{"formula": "In3Al2As4Sb", "sg": "R3m, No. 160", "case": "(11-20) facet, 6.5 Å film", "xc": "GGA-PBE", "IP [eV]": 5.00}
{"formula": "KAgIn2Se2", "sg": "P-3m1, No. 164", "case": "(11-20) facet, 4.1 Å film", "xc": "GGA-PBE", "IP [eV]": 4.30}
{"formula": "orthorhombic LiMgN", "case": "(001) facet, 7.5 Å film", "xc": "GGA-PBE", "IP [eV]": 2.79}
{"formula": "Cd2SeTe", "sg": "P3m1, No. 156", "case": "(11-20) facet, 4.5 Å film", "xc": "GGA-PBE", "IP [eV]": 5.71}
{"formula": "wurtzite InP", "sg": "P6_3mc, No. 186", "case": "(11-20) facet, 8.3 Å film", "experimental value": "InP (phase not stated): ionisation energy 5.69 eV (photothreshold)", "xc": "PBE+D4", "IP [eV]": 5.40}
{"formula": "Ga3P2As", "sg": "P3m1, No. 156", "case": "(11-20) facet, 3.9 Å film", "xc": "HSE06@PBE", "IP [eV]": 5.86}
{"formula": "2H-SnS2", "sg": "P-3m1, No. 164", "case": "sheet, 3 layers", "experimental value": "SnS2 (P-3m1): ionisation energy 6.44 eV (single crystal, 300 K, slight surface contamination, possible band bending, XPS)", "xc": "rev-vdW-DF2", "IP [eV]": 6.84}
{"formula": "LaBiOSe2", "sg": "P4/nmm, No. 129", "case": "(101) facet, 7.9 Å film", "xc": "HSE06@PBE", "IP [eV]": 4.81}
{"formula": "ZrSiC2", "sg": "P6_3mc, No. 186", "case": "(10-10) facet, 14.3 Å film", "xc": "GGA-PBEsol", "IP [eV]": 3.24}
{"formula": "HfO2", "sg": "P42/nmc", "case": "(100) surface, 9.0 Å film", "xc": "HSE06@PBE", "IP [eV]": 6.23}
{"formula": "GeSiO4", "sg": "P21/c", "case": "(001) surface, 9.4 Å film", "xc": "GGA-PBEsol", "IP [eV]": 7.18}
{"formula": "SnGe3", "sg": "R3m, No. 160", "case": "(11-20) facet, 4.2 Å film, hydrogen-capped", "xc": "r2SCAN+rVV10", "IP [eV]": 5.04}
{"formula": "chalcopyrite MgSiAs2", "sg": "I-42d", "case": "(110) surface, 4.2 Å film", "xc": "r²SCAN", "IP [eV]": 5.59}
{"formula": "Cd3Zn3TeS2Se3", "sg": "P31m, No. 157", "case": "(10-10) facet, 18.9 Å film", "xc": "GGA-PBE", "IP [eV]": 5.61}
{"formula": "CsRbClI", "sg": "R3m, No. 160", "case": "(11-20) facet, 7.7 Å film", "xc": "GGA-PBEsol", "IP [eV]": 5.07}
{"formula": "In3As2Sb", "sg": "P3m1, No. 156", "case": "(11-20) facet, 4.4 Å film", "xc": "GGA-PBE", "IP [eV]": 4.84}